First-principles data

At the r2SCAN+rVV10 level, Ba3IrN3 (P63/m) shows an energy of formation of -0.67 eV per atom. According to DFT-HSE06, Hf2SnN4 (Fd-3m) has an energy of formation of -1.08 eV per atom. At the DFT-r2SCAN level, MgHfRh2 (Fm-3m) shows an energy of formation of -0.91 eV per atom. According to DFT-PBE, CaCdGe (P4/nmm) has an energy of formation of -0.45 eV per atom.